{"compound": "C1 Se3 Th4", "space_group": "Cmmm", "method": "r2SCAN", "nearest-neighbour bond length d(Th–C) [Å]": 2.65, "nearest-neighbour bond length d(Th–Se) [Å]": 2.93}
{"compound": "SrCa5Mg6", "space_group": "Cmmm", "method": "r2SCAN", "nearest-neighbour bond length d(Ca–Mg) [Å]": 3.41, "nearest-neighbour bond length d(Sr–Mg) [Å]": 3.51}
{"compound": "orthorhombic Ca2Si", "method": "r2SCAN", "nearest-neighbour bond length d(Ca–Si) [Å]": 2.98}
{"compound": "Cu6 Ge1 S8 Ti1", "space_group": "F-43m", "method": "r2SCAN", "nearest-neighbour bond length d(Cu–S) [Å]": 2.27, "nearest-neighbour bond length d(Ge–S) [Å]": 2.27, "nearest-neighbour bond length d(Ti–S) [Å]": 2.29}
{"compound": "NbCoRuGa", "space_group": "F-43m", "method": "r2SCAN", "nearest-neighbour bond length d(Co–Ga) [Å]": 2.63, "nearest-neighbour bond length d(Nb–Co) [Å]": 2.63, "nearest-neighbour bond length d(Nb–Ru) [Å]": 2.63}
{"compound": "YCo2Sb2", "space_group": "I4/mmm", "method": "r2SCAN", "nearest-neighbour bond length d(Co–Sb) [Å]": 2.46, "nearest-neighbour bond length d(Y–Sb) [Å]": 3.33}
{"compound": "KTiS2", "space_group": "R-3m", "method": "r2SCAN", "nearest-neighbour bond length d(Ti–S) [Å]": 2.52, "nearest-neighbour bond length d(K–S) [Å]": 3.09}
{"compound": "barium strontium arsenide Ba2SrAs2", "space_group": "P2_1/c", "method": "r2SCAN+rVV10", "nearest-neighbour bond length d(Sr–As) [Å]": 2.97, "nearest-neighbour bond length d(Ba–As) [Å]": 3.24}
{"compound": "C7H14NNaO9P2", "space_group": "P-1", "method": "r2SCAN+rVV10", "nearest-neighbour bond length d(Na–O) [Å]": 2.24}
{"compound": "calcium magnesium titanium oxide CaMg30TiO32", "space_group": "P4/mmm", "method": "r2SCAN+U", "nearest-neighbour bond length d(Mg–O) [Å]": 2.01, "nearest-neighbour bond length d(Ti–O) [Å]": 2.14, "nearest-neighbour bond length d(Ca–O) [Å]": 2.22}
{"compound": "scandium iridium germanide Sc3IrGe3", "space_group": "Pnma", "method": "r2SCAN", "nearest-neighbour bond length d(Ir–Ge) [Å]": 2.44, "Ge–Ge nearest-neighbor distance [Å]": 2.51, "nearest-neighbour bond length d(Sc–Ge) [Å]": 2.73}
{"compound": "sodium yttrium vanadium oxide Na4Y3VO8", "space_group": "C2/m", "method": "r2SCAN+U", "nearest-neighbour bond length d(V–O) [Å]": 2.09, "nearest-neighbour bond length d(Y–O) [Å]": 2.24, "nearest-neighbour bond length d(Na–O) [Å]": 2.44}
{"compound": "Al1 Ga1 Li2 Pt2 Ti2", "space_group": "P-4m2", "method": "r2SCAN", "nearest-neighbour bond length d(Li–Ga) [Å]": 2.63, "nearest-neighbour bond length d(Li–Ti) [Å]": 2.63, "nearest-neighbour bond length d(Pt–Al) [Å]": 2.63, "nearest-neighbour bond length d(Ti–Pt) [Å]": 2.63}
{"compound": "sodium lead indium oxide Na3PbIn3O8", "space_group": "R-3m", "method": "r2SCAN", "nearest-neighbour bond length d(Pb–O) [Å]": 2.18, "nearest-neighbour bond length d(In–O) [Å]": 2.21, "nearest-neighbour bond length d(Na–O) [Å]": 2.47}
{"compound": "C15H10N4O2", "space_group": "P-1", "method": "r2SCAN+rVV10", "nearest-neighbour bond length d(H–N) [Å]": 1.04, "nearest-neighbour bond length d(C–H) [Å]": 1.08, "nearest-neighbour bond length d(C–O) [Å]": 1.24, "nearest-neighbour bond length d(C–N) [Å]": 1.32, "C–C nearest-neighbor distance [Å]": 1.38}
{"compound": "Co3 O14 P4", "space_group": "P-1", "method": "r2SCAN+U", "nearest-neighbour bond length d(P–O) [Å]": 1.48, "nearest-neighbour bond length d(Co–O) [Å]": 1.84}
{"compound": "Hf-Mo-Ir compound HfMoIr6", "space_group": "P4/mmm", "method": "r2SCAN", "Ir–Ir nearest-neighbor distance [Å]": 2.68, "nearest-neighbour bond length d(Mo–Ir) [Å]": 2.72, "nearest-neighbour bond length d(Hf–Ir) [Å]": 2.76}
{"compound": "lanthanum yttrium platinum germanide LaYPt2Ge4", "space_group": "Immm", "method": "r2SCAN", "Ge–Ge nearest-neighbor distance [Å]": 2.45, "nearest-neighbour bond length d(Pt–Ge) [Å]": 2.50, "nearest-neighbour bond length d(Y–Ge) [Å]": 3.03, "nearest-neighbour bond length d(La–Ge) [Å]": 3.31}
{"compound": "lead titanium oxide PbTiO3", "space_group": "Cc", "method": "r2SCAN", "nearest-neighbour bond length d(Ti–O) [Å]": 1.77, "nearest-neighbour bond length d(Pb–O) [Å]": 2.22}
{"compound": "Bi5 La8 Si1", "space_group": "I-4", "method": "r2SCAN+rVV10", "nearest-neighbour bond length d(La–Si) [Å]": 3.05, "nearest-neighbour bond length d(La–Bi) [Å]": 3.25}
{"compound": "La-Ni-In compound La2Ni2In", "space_group": "P4/mbm", "method": "r2SCAN", "Ni–Ni nearest-neighbor distance [Å]": 2.51, "nearest-neighbour bond length d(La–Ni) [Å]": 2.95, "nearest-neighbour bond length d(Ni–In) [Å]": 3.05}
{"compound": "Rb2KAs2Cl9", "space_group": "P321", "method": "r2SCAN+rVV10", "nearest-neighbour bond length d(As–Cl) [Å]": 2.34, "nearest-neighbour bond length d(K–Cl) [Å]": 3.33, "nearest-neighbour bond length d(Rb–Cl) [Å]": 3.48}
{"compound": "Sc2ZrNi4Ge4", "space_group": "Immm", "method": "r2SCAN", "nearest-neighbour bond length d(Ni–Ge) [Å]": 2.39, "nearest-neighbour bond length d(Zr–Ge) [Å]": 2.77, "nearest-neighbour bond length d(Sc–Ge) [Å]": 2.78}
{"compound": "CaCr3(BO3)4", "space_group": "R32", "method": "r2SCAN+U", "nearest-neighbour bond length d(B–O) [Å]": 1.36, "nearest-neighbour bond length d(Cr–O) [Å]": 1.90, "nearest-neighbour bond length d(Ca–O) [Å]": 2.39}